Simulation summary

transition-state theory on RPBE//r²SCAN+rVV10 gives the reaction O-W(NtBu)2(NMe2)* + NH2 → O-W(NtBu)2(NMeCH2)* + NH3 (hydrogen abstraction by a radical; following O-H* + W(NtBu)2(NMe2)2 → O-W(NtBu)2(NMe2)* + HNMe2; the grafted W is bonded to one O of the surface) on (101) surface of α-cristobalite SiO2 with 4.9 Q³ silanols per nm² (lateral cell size 1.63 nm²) (remark: not checked against measurements; depends by tenths of an eV on whether the radical is hydrogen-bonded; depends on whether the radical takes a hydrogen bond) a log_10 r for barrier crossing from the gas phase (r in s⁻¹ per unoccupied site, p = 1 Torr, T = 100 °C) of 3.5, a log_10 r for barrier crossing from the gas phase (r in s⁻¹ per unoccupied site, p = 1 Torr, T = 200 °C) of 3.6, a log_10 r for barrier crossing from the gas phase (r in s⁻¹ per unoccupied site, p = 1 Torr, T = 300 °C) of 3.6 and a log_10 r for barrier crossing from the gas phase (r in s⁻¹ per unoccupied site, p = 1 Torr, T = 400 °C) of 3.7.